Simulation summary

InGaZnO4 (amorphous, low density, 4.75 g/cm³), O atom (bonded to 2 In and 1 Ga; 2.96 Å from the defect) at an O vacancy (charge +2; the missing O was bonded to 2 In and 1 Zn; nearest metals In at 2.5 Å, Zn at 2.6 Å, In at 2.7 Å, Ga at 3.3 Å and Ga at 3.6 Å) by r²SCAN (remark: not checked against measurements; a learned potential made the glass; the structure isn't a minimum in HSE06; includes a lasting rearrangement of the glass; without the cell's charged background, about 0.2 eV higher per unit of positive charge; with the core hole its sign may differ) => initial-state O 1s core-level shift (CLS) from the mean O binding energy in the defect-free film 0.28 eV, change in the atom's initial-state O 1s binding energy on introducing the defect 0.34 eV